Computed values

We ran optB88-vdW on a Cr-on-Nb substitution in Mo3 Nb2 Ti1 (No. 123) (1 in 8) (remark: doubtful: it includes the strain energy of another functional's geometry) and found that its substitution energy E_sub is 0.6 eV.
When S substituting for O (3-fold site) in RbLiZnO2 (C2/m) (12.5% S) is calculated with HSE06, the calculated width of the largest electronic gap close to EF is 3.675 eV and the calculated energy separation between the highest filled and lowest empty states is 3.675 eV.